First-principles data

[DFT-r2SCAN] Ta2AlC (R3m), on the lattice of V2AlC: mean NN distance = 2.217 Å, mean distance d_avg of the 3 nearest atoms from the Ta site = 2.082 Å
[HSE12] Co4Hf3Ga (Im-3m): V/N = 15.7 Å3/atom
[PBE0] Ti3SnO8 (C222): calculated bandgap = 4.81 eV
[MS0] YScIn2N4 (I-4m2), +4.5% biaxial strain in the (001) plane, other dimensions held: E_strain = 49.77 meV atom⁻¹, mean in-plane normal stress in the tension-positive convention = 13.06 GPa
[DFT-PBEsol] Ti2CuIn (P4/mmm), on the lattice of Ti2PdIn (remark: doubtful): net spin moment = 0.14 μB per atom
[PET-OMat-S (machine-learned potential)] Hf2CoCu (Fm-3m): V/N = 16.2 Å3/atom
[PBEsol+D3] RbLiTeBr6 (P312) (remark: doubtful: it relaxed to a cell whose proportions differ from the given one's by over 8%): second-order elastic constant C13 = 11.10 GPa, second-order elastic constant C33 = 17.44 GPa, second-order elastic constant C44 = 5.63 GPa, Poisson's ratio (Voigt–Reuss–Hill average) = 0.387, longitudinal sound speed in the polycrystalline material = 2.361 km s⁻¹, polycrystalline shear wave velocity = 1.012 km s⁻¹
[DFT-PBEsol] Pt4Au (R-3m): density of states within about 0.2 eV of the Fermi energy = 1.451 states/eV per atom
[DFT-PBEsol] Rb2VI3F (Immm), on the lattice of K2VI3F: net spin moment = 0.43 μB per atom
[r2SCAN+D3(BJ)] As4Se4I3Br (Cm): heat of formation = -0.31 eV/atom
[DFT-HSE06] Rb2InScS4 (P-3m1): calculated bandgap = 3.05 eV
[DFT (LDA)] Hf3Au (Pm-3n): density of states within about 0.2 eV of the Fermi energy = 0.989 states/eV per atom